Calculated properties

- PtCaO₃ [No. 63]: HSE06 formation energy from the elements -1.62 eV atom⁻¹
- BaPd2In2 [P4/nmm]: r2SCAN formation energy from the elements -0.68 eV atom⁻¹
- Ag2MgGeTe4 [I-4]: r2SCAN+rVV10 formation energy from the elements -0.29 eV atom⁻¹
- MgBeSn2P4 [I-4]: B3LYP formation energy from the elements -0.38 eV atom⁻¹
- NaNiIO6 [P312]: r2SCAN+U formation energy from the elements -0.84 eV atom⁻¹
- PdRb₃O₂ [No. 58]: r2SCAN formation energy from the elements -0.97 eV atom⁻¹
- Ba3Al2As4 [Pnma]: HSEsol formation energy from the elements -1.14 eV atom⁻¹
- LaOBr [No. 129]: r2SCAN+rVV10 formation energy from the elements -3.34 eV atom⁻¹
- CdCuCsS₂ [No. 67]: HSE06 formation energy from the elements -0.86 eV atom⁻¹
- Tb₃As₂S [No. 71]: r2SCAN+rVV10 formation energy from the elements -2.05 eV atom⁻¹
- ZrTiC [C2/m]: r2SCAN formation energy from the elements -0.70 eV atom⁻¹
- Y₄SrBaO₈ [No. 26]: r2SCAN formation energy from the elements -3.60 eV atom⁻¹